## MnI<sub>2</sub>, nanosheet, -1% uniaxial strain along a shortest lattice vector
PBEsol results
remark: doubtful
electron effective mass m*: 0.90 m_0

## Zn<sub>9</sub>Cd (Amm2)
r²SCAN results
volume: 15 Å³/atom